DFT (r2SCAN) predicts that Y2RuF2 [No. 139] has an electronic density of states near the Fermi level (within about 0.2 eV) of 0.202 states/eV per atom.
DFT (PBEsol) predicts that the (111) surface plane of Mg$_6$Ga$_2$N [Fm-3m] (film thickness 14.9 Å) has an electronic density of states near the Fermi level (within about 0.2 eV) of 0.451 states/eV per atom.
DFT (r2SCAN) gives the (101) surface plane of Nb$_2$MoGa$_2$ [P4/mbm] (film thickness 6.2 Å) an electronic density of states near the Fermi level (within about 0.2 eV) of 0.598 states/eV per atom.
DFT (PBEsol) gives Ti$_2$TaNi [P4/mmm] (remark: doubtful: it relaxed to a cell whose proportions differ from the given one's by over 8%) an electronic density of states near the Fermi level (within about 0.2 eV) of 0.950 states/eV per atom, an average Fermi velocity of 3.066 10⁵ m/s, a shear modulus (VRH average) of 35.47 GPa, a Young's modulus E in the Hill approximation of 99.18 GPa, a C$_{11}$ of 244.5 GPa and a C$_{12}$ of 108.0 GPa.
BLYP gives the (10-11) surface of Pt3Pd2Zn4 [P-3m1] (10.1 Å film) an electronic density of states near the Fermi level (within about 0.2 eV) of 0.325 states/eV per atom.
MS1 predicts that the (110) surface plane of Mg$_4$La$_2$NiAu [Amm2] (film thickness 9.7 Å) has an electronic density of states near the Fermi level (within about 0.2 eV) of 0.724 states/eV per atom.
hybrid DFT (HSE06) gives CaLa$_4$Te$_5$ [I4/mmm] an electronic density of states near the Fermi level (within about 0.2 eV) of 0.464 states/eV per atom.
DFT (PBEsol) predicts that the (100) surface plane of Sr$_2$IrO$_3$ [Immm] (film thickness 5.5 Å) has an electronic density of states near the Fermi level (within about 0.2 eV) of 0.626 states/eV per atom.
DFT (r2SCAN) predicts that Pd2Ni3GeSi3 [Amm2] has an electronic density of states near the Fermi level (within about 0.2 eV) of 0.335 states/eV per atom.
DFT (PBEsol) predicts that Fe$_4$Pt$_3$Pd$_2$ [C2/m] has an electronic density of states near the Fermi level (within about 0.2 eV) of 0.789 states/eV per atom, a near-E$_F$ spin polarization of -50.49 %, a shear modulus (VRH average) of 88.76 GPa, a Young's modulus E in the Hill approximation of 234.6 GPa, a maximum local spin moment of 2.993 Bohr magnetons and a polycrystalline Poisson's ratio ν (Hill average) of 0.321.
hybrid DFT (HSE06) gives the (10-10) surface plane of Zr$_2$VCo$_3$ [P6$_3$/mmc] (film thickness 13.0 Å) an electronic density of states near the Fermi level (within about 0.2 eV) of 0.600 states/eV per atom.
HISS gives the (101) surface plane of La$_2$Y$_4$Sn$_3$O$_2$ [I4/mmm] (film thickness 13.7 Å) an electronic density of states near the Fermi level (within about 0.2 eV) of 0.442 states/eV per atom.